First-principles data

r2SCAN meta-GGA predicts that the (11-1) facet of potassium neodymium tungstate (KNdW2O8) (C2/m, no. 12) (O-terminated, with O, O and WO2 beneath, from the bulk band edges) (remark: 4f levels left out) has an electron affinity of 2.98 eV.
r2SCAN with HSE06 band edges predicts that a P_S center in CuS2Y (Pnma, no. 62) (site 4c at 0.46 0.25 0.75, in the growth that favours it most) has a formation energy with Fermi level at valence band top (charge -1) of 2.38 eV.
r2SCAN meta-GGA predicts that a neutral V_Ta center in TaW (Fd-3m, no. 227) (Ta-rich) has a formation energy of 3.38 eV.
r2SCAN meta-GGA gives beryllium interstitial migration in ordered zinc-blende GeSi (F-43m, no. 216) (q=+2) a migration barrier (in all three dimensions) of 0.08 eV.
r2SCAN meta-GGA gives a random alloy of CuIn0.633Sc0.367O2 (R-3m, no. 166) a volume of 13.3 Å³/atom.
r2SCAN with HSE06 band edges gives a F_O center in BO9Tb3W (P63, no. 173) (site 6c at 0.2 0.73 0.67, in the growth that favours it most) (remark: further charges may be stable) a formation energy with Fermi level in mid gap of -0.64 eV.
r2SCAN with HSE06 band edges predicts that Na on Mg's site in Na6MgS4 (P63mc) has a zero phonon line (electron capture at charge 0) of 2.43 eV, a relaxation energy (electron capture at charge 0) of 0.72 eV, a mean phonon energy (electron capture at charge 0) of 26 meV, a lower bound on the Huang Rhys factor (electron capture at charge 0) of 27.6, a classical barrier to nonradiative capture (electron capture at charge 0) of 1.02 eV and an emission peak if radiative (electron capture at charge 0) of 1.71 eV.
r2SCAN meta-GGA predicts that In3Sr4Zn (100) (P4/mmm, no. 123) (terminated by half a plane of Sr, with ZnIn3 beneath) has a surface energy of 0.83 J/m2.